Computed values

[PBEsol] O interstitial solute at the 77° (9 -5 -4 -3)/(-3 8 -5 -7) asymmetric GB in hcp-Ru, MLFF-screened site, rank 47 out of 116 counting from the most stable, areal solute concentration 1.09 atoms/nm² (remark: not checked against measurements): E_seg relative to the most stable site in bulk Ru (negative if bound) = -1.06 eV
[r2SCAN+rVV10 on rescaled r2SCAN geometries] TiAl3 [I4/mmm], interstitial H, most stable site, H taken from H2 gas (remark: not checked against measurements): solution energy without ZPE correction = 0.10 eV, E_sol incl. r2SCAN ZPE = 0.14 eV
[rev-vdW-DF2] interstitial Mn inside the layer in free-standing monolayer 2H-WSe2 (remark: the same atoms are lower as another defect; not checked against measurements): binding energy of the free neutral atom to the sheet (positive if bound) = 0.51 eV
[harmonic transition-state theory on RPBE//rev-vdW-DF2] reaction NiCp(NO)* + O* → Ni(cyclo[CCHCHCHCH])(NO)* + OH* on Ni(111): base-10 logarithm of the per-site forward rate constant in s⁻¹ at 200 °C and unit coverages = -1.3, base-10 logarithm of the per-site forward rate constant in s⁻¹ at 300 °C and unit coverages = 1.1, base-10 logarithm of the per-site forward rate constant in s⁻¹ at 400 °C and unit coverages = 2.8
[HSE06 ΔSCF on r2SCAN geometries] alpha-quartz SiO2 [P3221], As on Si's site, charge -1, atom: O with 1 Si at 1.61 Å and 1 As at 1.83 Å, 1.8 Å from the defect (remark: such values missed their lab check): O 1s core-level shift relative to the perfect crystal = -2.13 eV
[B2GP-PLYP-D3(BJ)//ωB97X-D3(BJ)] the gas-phase dissociative electron attachment e⁻ + BH2(tBu) → BH(tBu)⁻ + H (remark: not checked against measurements; a ground state's spin is unsure): thermochemical threshold Eth(0 K) = 4.27 eV
[PBEsol on HSE06 geometries] HfO2/SiO2/Si(001) structure with nitridation of the SiO2 layer, Si dangling bond (backed by two Si and one O) (charge 0; spin moment 1 μB; 0.4 Å into the Si from the Si/SiO2 interface at the channel's upper face; nearest its centre are Si at 0.0 Å, O at 1.7 Å and Si at 2.3 Å) in a stack (remark: atoms' shifts narrowly missed their lab check; one small model of the interface): defect-induced Si 2p BE shift in the initial-state approximation (one atom, 0.0 Å from the defect center) = 0.18 eV, defect-induced O 1s BE shift in the initial-state approximation (one atom, 1.7 Å from the defect center) = 0.11 eV, defect-induced Si 2p BE shift in the initial-state approximation (one atom, 2.3 Å from the defect center) = 0.08 eV, defect-induced Si 2p BE shift in the initial-state approximation (one atom, 2.4 Å from the defect center) = 0.07 eV, defect-induced Si 2p BE shift in the initial-state approximation (one atom, 3.1 Å from the defect center) = 0.03 eV, defect-induced Si 2p BE shift in the initial-state approximation (one atom, 3.6 Å from the defect center) = 0.02 eV
[r²SCAN] glassy InGaZnO4, Ga atom (bonded to 5 O; 3.88 Å from the defect) at interstitial H (charge -1; as H on metal; nearest metals In at 2.1 Å, In at 2.1 Å, Zn at 2.7 Å, Ga at 2.7 Å and In at 2.7 Å) (remark: not checked against measurements; a learned potential made the glass; usually not the lowest form at this charge; without the cell's charged background, about 0.2 eV higher per unit of positive charge; with the core hole its sign may differ): Ga 1s binding energy shift without final-state effects, relative to the Ga average in the defect-free film = 0.22 eV, initial-state gallium 1s core-electron binding energy minus that of the same atom without the defect = 0.00 eV
[r2SCAN with HSE06 band edges] HfO2 [Pca21], interstitial C (remark: a lower state may be missing; an unsure finite-size correction; the host's gap may be too narrow): ε(4+/2+) − Ev = 2.44 eV, Ec − ε(4+/2+) = 3.65 eV
[r²SCAN] Ru-Al compound RuAl [Pm-3m], free-standing 1.04 nm thick (100) film, 7 atomic planes, Al termination on each side, ordered H adsorption on the top surface at 5.6 atoms nm⁻², [010] transport at 300 K, from projections onto atom-centered spheres: relative contribution of atomic layer 6 from the top (ruthenium) to the ballistic conductance = 18.1 %, relative contribution of atomic layer 7 from the top (aluminum) to the ballistic conductance = 1.1 %
[RPBE + transition-state theory with a kT/h prefactor] a Si dangling bond (backed by two N and one O) near the interface of Si4O5N2 on Si(001), 4.1 Å into the amorphous Si4O5N2 from interface 1, total charge 0, reaction: Si-F + H2O → Si-OH + HF (remark: one path at one site in one model; an end point may not be fully relaxed; not checked against measurements): order of magnitude, log10(k/s⁻¹), of the forward rate with zero-point vibrational energy correction at 125 °C = -6.5, order of magnitude, log10(k/s⁻¹), of the forward rate with zero-point vibrational energy correction at 400 °C = 1.6
[RPA+rSE@PBEsol//r2SCAN+rVV10] AlMe2Cl adsorbed on a free monolayer of MoS2, undissociated, 0.72 molecules/nm² (remark: not checked against measurements; counts from the monomer, though the vapour can be largely dimers): E_ads (negative for stable adsorption) = -0.59 eV